{"formula": "aqueous cleavage of the Si-N bond of SiF3-NHSiH3 (a cluster model of silicon nitride) by acetic acid", "case": "3 further explicit waters, etchant at 1 mol/L, associative path", "xc": "ωB97M-V/SMD//B3LYP-D4", "remark": "this method missed its lab check; ωB97M-V's Si-N barriers are far below those from measured etch rates", "Δ‡G at 25 °C (greatest increase from the reactants or any preceding local minimum, counting those off the path) [kJ/mol]": 45.2, "log10(k_Eyring/s⁻¹) per bond at 25 °C with 1 mol/L etchant": 4.9}
{"formula": "bare α-quartz SiO2(0001), closed by siloxane bridges", "case": "etch step (*O)4Si + HF(g) + HF(g) → (*O)3SiF + *OH + HF(g) (HF breaking the Si-O back bond, with a second HF as the proton's relay), 1.44 nm² cell", "xc": "RPBE//r2SCAN+rVV10", "remark": "r2SCAN+rVV10 missed its lab check on barriers; a higher saddle may lie on the way; a lower path may exist", "activation energy Ea with respect to the adsorbed reactant state [eV]": 3.84, "ETS (relative to separated reactants) [eV]": 3.66, "E(TS) − E(adsorbed products) [eV]": 3.47}
{"formula": "alpha-alumina", "sg": "R-3c, rhombohedral", "case": "F-Mg pair (F_O–Mg_Al), in its lowest form at each charge", "xc": "HSE06", "remark": "the pair may not be bound; not checked against measurements", "lowest principal value of the elastic dipole tensor for q = -2, EF = E_VBM (positive = expansive) [eV]": 4.7, "intermediate principal value of the elastic dipole tensor (positive = expansive) for charge state -2, Fermi level at the VBM [eV]": 24.8, "P_max(q = -2, EF = E_VBM), largest eigenvalue of the elastic dipole tensor (positive = expansion) [eV]": 27.5}
{"formula": "cubic MoAl12", "sg": "Im-3, cubic", "xc": "rev-vdW-DF2", "highest phonon wavenumber, LO-TO splitting not included [cm⁻¹]": 356, "E_ZPE [eV atom⁻¹]": 0.041, "lattice vibrational entropy at T = 298 K per mol of formula units [J/(mol K)]": 338.6}